Computed values

Compound & Symmetry & Case & Method & Result \\
\hline
zinc-blende InP & F-43m & N on P's site next to interstitial H, charge +1, C3v symmetry, local vibrational mode: the highest of 4, mainly a stretch of N-H & r2SCAN meta-GGA & fraction of the mode's kinetic energy localized on the defect's H atom 0.94; fraction of the mode's kinetic energy localized on the defect's N atom 0.06; angle between ⟨111⟩ and the displacement of the defect H atom 0 degrees \\
4H-silicon carbide & - & defect pair of Mg incorporated on the Si sublattice and vanadium incorporated on the Si sublattice, 4H polytype, charge +1, Cs symmetry, local vibrational mode: the 3rd highest of 4, mostly of atoms other than the defect's Mg, in a phonon gap & r2SCAN meta-GGA & fractional contribution to the mode kinetic energy from a C neighbour 2.15 Å away from the Mg of the defect 0.35; kinetic energy fraction of the mode localized on the larger contributor of the 2 C neighbors at 2.11 Å from the defect Mg 0.13; fractional contribution to the mode kinetic energy from a C atom in the neighbourhood of the defect 0.08; kinetic energy fraction of the mode localized on the smaller contributor of the 2 C neighbors at 2.11 Å from the defect Mg 0.05; fractional contribution to the mode kinetic energy from a C neighbour 2.09 Å away from the Mg of the defect 0.03 \\